PbHgF6 (space group R-3) by r²SCAN → static k value 9
PbIn2BaCl6 (space group R3), same cell size and shape as SrIn2PbCl6 by GGA-PBEsol → average distance from each atom to its closest neighbor 2.905 Å, average distance from the Ba site to its 6 nearest neighbors 2.993 Å
Cd3MnO4 (space group Pmmm), same cell size and shape as MgCd3O4 by r²SCAN → net magnetic moment μ 0.6 μ_B/atom
Cu2Ni3Ge (space group Cmmm) by GGA-PBEsol → density of states within about 0.2 eV of the Fermi energy 0.412 states/eV per atom, Hill-averaged shear modulus G_H 76.21 GPa, Young's modulus (Voigt–Reuss–Hill average) 202.6 GPa, Poisson's ratio ν_H in the Hill approximation 0.329, longitudinal sound speed in the polycrystalline material 5.654 km/s, shear sound speed (polycrystalline) 2.853 km/s
V3Mo5 (space group P4/mmm), at 12 GPa by r²SCAN (remark: without LO-TO splitting) → maximum zone-center phonon frequency (no LO-TO splitting) 330 cm^-1
Ga2ZnSeSTe2 (space group P1), -3% biaxial strain parallel to (100) by DFT-LDA → computed smallest direct gap 1.269 eV
Sc3WRu4 (space group P4/mmm) by DFT-LDA → density of states within about 0.2 eV of the Fermi energy 0.446 states/eV per atom
YK2O6I (space group Fm-3m) by DD-PBE0 → computed E_gap 5.7 eV